{"formula": "reaction Ti(N(CH3)2)3(Cp)* → Ti(N(CH3)2)3* + (Cp)* on Si-terminated C54-TiSi2(111) precovered with 2.8 (Cp) per nm²", "case": "simulation cell of 1.82 nm² in the surface plane", "xc": "rev-vdW-DF2", "r(Ti···C) of the scissile bond in the transition structure [Å]": 3.09, "abs(ν_imag) at the TS, rigid slab [cm⁻¹]": 54, "net Bader charge of the adsorbate at the transition state [e]": 0.03, "E_ZPE(TS) − E_ZPE(IS) [eV]": -0.03}